{"formula": "rhombohedral MgLa2GeO6", "sg": "R-3", "case": "point defect Al_Ge, substituted fraction x = 1/4", "xc": "BLYP", "remark": "doubtful: it includes the strain energy of another functional's geometry", "substitutional energy [eV]": -2.91}
{"formula": "tetragonal InGa4P2As3", "sg": "I-4m2", "case": "neutral point defect P_Ga (next to 4 As), 50-atom supercell, referenced to the pure elements", "xc": "HSE06", "remark": "doubtful: it includes the strain energy of another functional's geometry", "energy of formation [eV]": 3.10}
{"formula": "blue gold (AuIn2)", "case": "point defect Si_Au, substituted fraction x = 1/8", "xc": "AM05", "remark": "doubtful: it includes the strain energy of another functional's geometry", "substitutional energy [eV]": 1.21}
{"formula": "(10-10) hexagonal Co3PtNi3 surface", "sg": "P63/m", "case": "11.5-Å-thick slab", "xc": "HSE06", "work function Φ [eV]": 4.20}
{"formula": "cubic Nb6MnRh", "sg": "Pm-3", "case": "neutral point defect Mn_Nb, 32-atom host supercell", "xc": "r²SCAN+rVV10", "remark": "doubtful: the cells may be in different spin or electronic states, so their differences needn't come from the stated change", "density of electronic states g(E) within roughly 0.4 eV on either side of the Fermi level [states/eV per atom]": 0.943, "spin polarization near EF [%]": -12.20, "net spin magnetization integrated over the cell [Bohr magnetons]": 11.5, "maximum atom-resolved spin moment [Bohr magnetons]": 3.280}
{"formula": "α-tin monoxide", "case": "point defect Ge_Sn, substituted fraction x = 1/16", "xc": "rVV10", "substitutional energy [eV]": 0.50}
{"formula": "RbCsAu4AsP", "sg": "F222", "xc": "PET-OMAD-S (machine-learned potential)", "remark": "doubtful: it relaxed to a cell whose proportions differ from the given one's by over 8%", "cell volume per atom [Å³ per atom]": 31.6}
{"formula": "rhombohedral B7P2As3Sb2", "sg": "R3m", "case": "point defect C_B (next to 1 As and 3 P), substituted fraction x = 1/28", "xc": "MACE-MPA-0 (machine-learned potential)", "substitutional energy [eV]": 2.12}